Calculated properties

Calculations on BaFe2P2Br2 (C2/m, no. 12) with PBEsol+U yield a net magnetic moment of 0.71 μB per atom.
With PW91, we obtain for a 2D slab of tungsten telluride (WTe2) (-1.6% in-plane uniaxial strain perpendicular to the shortest lattice vector) an energy relative to the unstrained cell of 2.643 meV/atom and a uniaxial stress, positive in tension of -1.447 N/m.
Calculations on Mg2SbTe2 (P6_3/mmc, no. 194) with PBE+D3(BJ) yield a lowest optical phonon at the zone centre (negative if imaginary) of -39.52 cm⁻¹.
In the lab, BaS (Fm-3m) shows a smallest direct gap of 3.94 eV (NaCl type, single crystal, 2 K, direct gap at X point). With rSCAN, we obtain for rock-salt barium sulphide (Fm-3m, no. 225) a computed smallest direct gap of 2.634 eV.
Calculations on Pb6S3SeTe2 (C2/m, no. 12) (under biaxial strain of +0.5% in the (100) plane) with PBE yield a computed smallest direct gap of 0.600 eV.
Calculations on Zn2SSe (P-4m2, no. 115) (under biaxial strain of +0.5% in the (001) plane) with PBE yield a lattice constant a of 3.974 Å, a lattice constant c of 5.556 Å, a density of 4.576 g/cm³, a mean distance to the nearest neighbour of 2.404 Å, a shortest distance from Se to its first shell of neighbours of 2.467 Å and a longest distance from Se to its first shell of neighbours of 2.467 Å.
Calculations on Al2TeSe (R3m, no. 160) with PET-OMat-S+D3(BJ) (machine-learned potential) yield a volume of 27.4 Å³ per atom.
With PBEsol, we obtain for CuAu-ordered InGaSb2 (P-4m2) a volume of 31.5 Å³ per atom.